DFT results

Calculations on the gas-phase silylation Rh(EtCp)(chd) + SiH4 → Rh(SiH3)(chd) + EtCpH (EtCpH: 1-ethylcyclopentadiene, chd: 1,3-cyclohexadiene) with ωB97X-D3(BJ) yield a transition-state entropy at 298 K and 1 bar (relative to the separated reactants, singlet path, step 1 of 2) of -135.7 J/(mol K) and a zero-point contribution to the transition-state enthalpy (relative to the separated reactants, singlet path, step 1 of 2) of 0.5 kJ/mol.

Calculations on the gas-phase ligand exchange Ru(CH3)Cp(CO)2 + AlH3 → RuH(CH3)(CO)2 + AlH2Cp with ωB97X-D3(BJ) yield a transition-state entropy at 298 K and 1 bar (relative to the separated reactants, singlet path, step 1 of 2) of -152.6 J/(mol K) and a zero-point contribution to the transition-state enthalpy (relative to the separated reactants, singlet path, step 1 of 2) of 6.1 kJ/mol.

With ωB97X-D3(BJ), we obtain for the gas-phase ligand exchange Pt(MeCp)(CH3)3 + AlH3 → PtH(MeCp)(CH3)2 + AlH2(CH3) a transition-state entropy at 298 K and 1 bar (relative to the separated reactants, singlet path, step 1 of 2) of -174.8 J/(mol K) and a zero-point contribution to the transition-state enthalpy (relative to the separated reactants, singlet path, step 1 of 2) of 11.1 kJ/mol.

With ωB97X-D3(BJ), we obtain for the gas-phase ligand exchange RuCl4 + BH3 → RuHCl3 + BH2Cl (remark: a ground state's spin is unsure) a transition-state entropy at 298 K and 1 bar (relative to the separated reactants, singlet path, step 2 of 2) of -150.0 J/(mol K) and a zero-point contribution to the transition-state enthalpy (relative to the separated reactants, singlet path, step 2 of 2) of 13.3 kJ/mol.

Calculations on the gas-phase ligand exchange Mo(CH2CHCH2)Cp(CO)2 + AlCl3 → MoCpCl(CO)2 + Al(CH2CHCH2)Cl2 with ωB97X-D3(BJ) yield a transition-state entropy at 298 K and 1 bar (relative to the separated reactants, singlet path, step 1 of 2) of -186.0 J/(mol K) and a zero-point contribution to the transition-state enthalpy (relative to the separated reactants, singlet path, step 1 of 2) of 1.9 kJ/mol.

Calculations on gas-phase silyl group transfer between NbF5 and Si2H6 producing Nb(SiH3)F4 and SiH3F with ωB97X-D3(BJ) yield a transition-state entropy at 298 K and 1 bar (relative to the separated reactants, singlet path) of -172.7 J/(mol K) and a zero-point contribution to the transition-state enthalpy (relative to the separated reactants, singlet path) of 10.0 kJ/mol.

With ωB97X-D3(BJ), we obtain for the gas-phase ligand exchange Cu(acac)2 + AlH(CH3)2 → CuH(acac) + Al(acac)(CH3)2 (acac: acetylacetonate) a transition-state entropy at 298 K and 1 bar (relative to the separated reactants, doublet path, step 2 of 2) of -187.2 J/(mol K) and a zero-point contribution to the transition-state enthalpy (relative to the separated reactants, doublet path, step 2 of 2) of 8.6 kJ/mol.

Calculations on the metathesis reaction InCl3 + Al(C2H5)3 → In(C2H5)Cl2 + Al(C2H5)2Cl in the gas phase with ωB97X-D3(BJ) yield a transition-state entropy at 298 K and 1 bar (relative to the separated reactants, singlet path) of -184.2 J/(mol K) and a zero-point contribution to the transition-state enthalpy (relative to the separated reactants, singlet path) of 7.5 kJ/mol.

Calculations on the gas-phase ligand exchange Cu(Me-amd) + Al(CH3)3 → Cu(CH3) + Al(Me-amd)(CH3)2 (Me-amd: N,N'-dimethylacetamidinate) with ωB97X-D3(BJ) yield a transition-state entropy at 298 K and 1 bar (relative to the separated reactants, singlet path, step 2 of 2) of -192.6 J/(mol K) and a zero-point contribution to the transition-state enthalpy (relative to the separated reactants, singlet path, step 2 of 2) of 9.1 kJ/mol.

Calculations on the metathesis reaction WF6 + AlI3 → WF5I + AlFI2 in the gas phase with ωB97X-D3(BJ) (ωB97X-V for some structures) yield a transition-state entropy at 298 K and 1 bar (relative to the separated reactants, singlet path) of -154.0 J/(mol K) and a zero-point contribution to the transition-state enthalpy (relative to the separated reactants, singlet path) of 1.5 kJ/mol.

With ωB97X-D3(BJ), we obtain for the metathesis reaction BBr3 + AlCl3 → BBr2Cl + AlBrCl2 in the gas phase a transition-state entropy at 298 K and 1 bar (relative to the separated reactants, singlet path, step 1 of 2) of -162.0 J/(mol K) and a zero-point contribution to the transition-state enthalpy (relative to the separated reactants, singlet path, step 1 of 2) of 0.8 kJ/mol.

Calculations on the gas-phase silylation Ir(acac)(cod) + SiH4 → Ir(SiH3)(cod) + Hacac (Hacac: acetylacetone (enol), acac: acetylacetonate, cod: 1,5-cyclooctadiene) with ωB97X-D3(BJ) yield a transition-state entropy at 298 K and 1 bar (relative to the separated reactants, singlet path, step 1 of 2) of -147.3 J/(mol K) and a zero-point contribution to the transition-state enthalpy (relative to the separated reactants, singlet path, step 1 of 2) of 6.8 kJ/mol.

Calculations on the metathesis reaction Rh(CH2CHCH2)3 + BCl3 → Rh(CH2CHCH2)2Cl + BCl2CH2CHCH2 in the gas phase with ωB97X-D3(BJ) yield a transition-state entropy at 298 K and 1 bar (relative to the separated reactants, singlet path, step 1 of 2) of -188.2 J/(mol K) and a zero-point contribution to the transition-state enthalpy (relative to the separated reactants, singlet path, step 1 of 2) of 5.4 kJ/mol.

With ωB97X-D3(BJ), we obtain for gas-phase silyl group transfer between PtCl2(CO)2 and Si2H6 producing Pt(SiH3)Cl(CO)2 and SiH3Cl a transition-state entropy at 298 K and 1 bar (relative to the separated reactants, singlet path, step 2 of 2) of -163.4 J/(mol K) and a zero-point contribution to the transition-state enthalpy (relative to the separated reactants, singlet path, step 2 of 2) of 7.3 kJ/mol.

With ωB97X-D3(BJ), we obtain for the gas-phase ligand exchange Ir(acac)(cod) + Si2H6 → IrH(cod) + CH3C(O)CHC(CH3)OSiH2SiH3 (acac: acetylacetonate, cod: 1,5-cyclooctadiene) a transition-state entropy at 298 K and 1 bar (relative to the separated reactants, singlet path, step 2 of 2) of -188.5 J/(mol K) and a zero-point contribution to the transition-state enthalpy (relative to the separated reactants, singlet path, step 2 of 2) of 8.7 kJ/mol.

With ωB97X-D3(BJ), we obtain for the oxidative addition reaction PtCl2(CO) + SiH2Cl2 → Pt(SiH2Cl)Cl3(CO) in the gas phase a transition-state entropy at 298 K and 1 bar (relative to the separated reactants, singlet path) of -179.0 J/(mol K) and a zero-point contribution to the transition-state enthalpy (relative to the separated reactants, singlet path) of 3.0 kJ/mol.

Calculations on the gas-phase ligand exchange Ru(EtCp)2 + AlH3 → RuH(EtCp) + AlH2(EtCp) with ωB97X-D3(BJ) yield a transition-state entropy at 298 K and 1 bar (relative to the separated reactants, singlet path, step 1 of 2) of -151.7 J/(mol K) and a zero-point contribution to the transition-state enthalpy (relative to the separated reactants, singlet path, step 1 of 2) of 5.2 kJ/mol.

Calculations on the gas-phase ligand exchange Ni(CH2CHCH2)Cp + Al(CH3)2Cl → NiCpCl + Al(CH2CHCH2)(CH3)2 with ωB97X-D3(BJ) (remark: spin-contaminated) yield a transition-state entropy at 298 K and 1 bar (relative to the separated reactants, singlet path, step 1 of 2) of -193.1 J/(mol K) and a zero-point contribution to the transition-state enthalpy (relative to the separated reactants, singlet path, step 1 of 2) of 1.8 kJ/mol.

With ωB97X-D3(BJ), we obtain for the gas-phase oxidative addition Rh(C2H4)Cp + H2 → RhH2(C2H4)Cp a transition-state entropy at 298 K and 1 bar (relative to the separated reactants, singlet path, step 2 of 2) of -126.1 J/(mol K) and a zero-point contribution to the transition-state enthalpy (relative to the separated reactants, singlet path, step 2 of 2) of 18.4 kJ/mol.

With ωB97X-D3(BJ), we obtain for the gas-phase reaction IrF6 + N2H4 → Ir(NH2NH)F5 + HF (remark: spin-contaminated) a transition-state entropy at 298 K and 1 bar (relative to the separated reactants, doublet path, step 1 of 2) of -135.3 J/(mol K) and a zero-point contribution to the transition-state enthalpy (relative to the separated reactants, doublet path, step 1 of 2) of -7.8 kJ/mol.

Calculations on the gas-phase ligand exchange WH2Cp2 + Zn(C2H5)2 → WH(C2H5)Cp2 + ZnH(C2H5) with ωB97X-D3(BJ) yield a transition-state entropy at 298 K and 1 bar (relative to the separated reactants, singlet path) of -194.7 J/(mol K) and a zero-point contribution to the transition-state enthalpy (relative to the separated reactants, singlet path) of 3.0 kJ/mol.

With ωB97X-D3(BJ), we obtain for the gas-phase ligand exchange Rh(cod)Cp + AlH3 → RhH(cod) + AlH2Cp (cod: 1,5-cyclooctadiene) a transition-state entropy at 298 K and 1 bar (relative to the separated reactants, singlet path, step 1 of 2) of -165.2 J/(mol K) and a zero-point contribution to the transition-state enthalpy (relative to the separated reactants, singlet path, step 1 of 2) of 7.2 kJ/mol.

With ωB97X-D3(BJ), we obtain for the gas-phase addition WOF4 + BH3 → WH(BH2O)F4 a transition-state entropy at 298 K and 1 bar (relative to the separated reactants, singlet path, step 1 of 2) of -130.2 J/(mol K) and a zero-point contribution to the transition-state enthalpy (relative to the separated reactants, singlet path, step 1 of 2) of 11.1 kJ/mol.

Calculations on the gas-phase silylation Rh(C2H4)2(acac) + Si2H6 → Rh(C2H4)2(SiH3) + SiH3OC(CH3)(CHC(CH3)(O)) (acac: acetylacetonate) with ωB97X-D3(BJ) yield a transition-state entropy at 298 K and 1 bar (relative to the separated reactants, singlet path, step 2 of 2) of -171.4 J/(mol K) and a zero-point contribution to the transition-state enthalpy (relative to the separated reactants, singlet path, step 2 of 2) of 6.4 kJ/mol.